Calculations on 4H-silicon carbide (P63mc, #186) (+0.75% biaxial strain in the (0001) plane) with GFN1-xTB (tight binding) yield a computed smallest direct gap of 3.129 eV. Measurements on unstrained SiC (3C, F-43m) find a smallest direct gap of 6.0 eV (298 K).